Simulation summary

Task: estimate the r²SCAN+D3(BJ) result for a neutral Sc-site vacancy (VSc) (site 2 of 2) in Sc₃In₂GaN₆ (space group P3̄m1, trigonal) (supercell of 36 atoms) (remark: doubtful: the moment doesn't fit the electron count, so bands are partly filled on this k-mesh).
Answer: net spin moment of the cell 1.921 μB and largest spin moment on one atom 0.197 μB

Task: estimate the WC result for the Pt₂AuAg₈ (100) surface (space group C2/m, monoclinic) (thickness t = 21.0 Å).
Answer: density of states within about 0.2 eV of the Fermi level 0.343 states/eV per atom

Task: estimate the DFT-HSE06 result for Li incorporated on the Zn sublattice (LiZn) in YRh₂Zn₃ (space group P6/mmm, hexagonal) (1/18 substitution).
Answer: density of states within about 0.4 eV of the Fermi level 0.397 states/eV per atom

Q: What does SOGGA give for a neutral In-site vacancy (VIn) (site 2 of 7) in In₇GaAs₆Sb₂ (space group Pm, monoclinic) (supercell of 32 atoms) (remark: doubtful)?
A: The net spin moment of the cell is 0.488 μB and the largest spin moment on one atom is 0.034 μB.

Task: estimate the DFT-r2SCAN result for a (11-20) film of SrAu₂AgAl₂ (thickness of about 9 Å, with substitution of the outermost Ag by Mg) (remark: doubtful).
Answer: density of states within about 0.2 eV of the Fermi level 0.395 states/eV per atom

Q: What does HSE12s give for a sheet of Hf₂ZrTiSe₈ (space group C2/m, monoclinic) (N = 3 layers)?
A: The ionization energy is 5.99 eV.

Task: estimate the HSE12s result for a neutral Ca-site vacancy (VCa) (site 3 of 3) in Ca₅Mg (space group P4/mmm, tetragonal) (supercell of 24 atoms).
Answer: density of states within about 0.4 eV of the Fermi level 0.899 states/eV per atom

Q: What does BEEF-vdW give for the TiFe₂In (110) surface (space group P4/mmm, tetragonal) (thickness t = 6.4 Å) (remark: doubtful)?
A: The work function is 4.63 eV.